First-principles data

## amorphous indium zinc oxide with an atomic In:Zn ratio of 2:1, Zn atom (neighbours O at 1.93, 1.99, 1.99 and 2.06 Å; nearest metal Zn at 2.92 Å; 2.44 Å from the defect) at interstitial H (charge +1; as a hydroxyl; nearest metals Zn at 2.4 Å, Zn at 2.6 Å, In at 2.7 Å, In at 2.9 Å and In at 2.9 Å)
r²SCAN results
remark: such values missed their lab check; a learned potential made the glass; the sign means little, as η is near 1
⁶⁷Zn quadrupole coupling constant (C_Q): -23.6 MHz
asymmetry η<sub>Q</sub> of the quadrupole coupling tensor: 0.99

## amorphous gallium zinc oxide with an atomic Ga:Zn ratio of 1:2, Zn atom (bonded to 4 O; 2.66 Å from the defect) at interstitial H (charge +1; as a hydroxyl; nearest metals Zn at 2.4 Å, Ga at 2.4 Å, Zn at 2.5 Å, Zn at 2.7 Å and Ga at 2.9 Å)
r²SCAN results
remark: such values missed their lab check; a learned potential made the glass
⁶⁷Zn quadrupole coupling constant (C_Q): 24.5 MHz
asymmetry η<sub>Q</sub> of the quadrupole coupling tensor: 0.62